Compound  Symmetry  Method  Result
triclinic Cs2Ag2Cu2TaVTe8  P1, no. 1  r2SCAN+rVV10  incompressibility 20 GPa
orthorhombic Li2CuNbSe2S2  Cmm2, no. 35  r²SCAN  E_f -1.05 eV per atom